First-principles data

Within PBE, CaZn5B2N6 [I4/mmm] (remark: doubtful: the cell and its end members may not have kept one structure) is found to have an excess enthalpy over a mechanical mixture of P4/mmm Ca3BN3 and P4/mmm Zn3BN3 of 51.93 meV atom⁻¹.